Computed values

At the binary-encounter-Bethe (BEB) theory on G0W0 levels//ωB97X-D3(BJ) level, gaseous ZrFCl (name: chlorofluorozirconium) (remark: not checked against measurements) shows an electron-impact ionization rate constant (Maxwellian EEDF, T_e = 2 eV) of 7.5e-16 m³/s, an electron-impact ionization rate constant (Maxwellian EEDF, T_e = 3 eV) of 4.1e-15 m³/s, an electron-impact ionization rate constant (Maxwellian EEDF, T_e = 5 eV) of 2e-14 m³/s and an electron-impact ionization rate constant (Maxwellian EEDF, T_e = 10 eV) of 8.3e-14 m³/s.
According to TASK on r2SCAN geometries, Zn2SnO4 (P4122) with Ti on 6.25% of the Sn sites (7.7×10²⁰ cm⁻³) (periodic array of neutral dopants, at the undoped r2SCAN lattice, no spin-orbit coupling) (remark: not checked against measurements) has a shift of the valence band maximum on doping, referenced to the host atomic cores of -0.003 eV, a VBM spectral weight of 99 %, an atom-projected weight of Ti at the valence band edge E_V of 0.1 %, a CBM shift upon doping, with host-core alignment of 0.081 eV, a band-unfolding weight of the CBM state of 98 % and a titanium character of the conduction band edge of 0.4 %.